Calculated properties

Q: What does r2SCAN meta-GGA give for Sn migration by the interstitial mechanism in Ti2AlC (P63/mmc)?
A: The magnetic moment of Sn (in the lowest state) is 0 μB, the relaxation volume (in the lowest state) is 15.2 Å³, the shortest Sn-Ti distance (in the lowest state) is 2.89 Å and the shortest Sn-Al distance (in the lowest state) is 3.09 Å.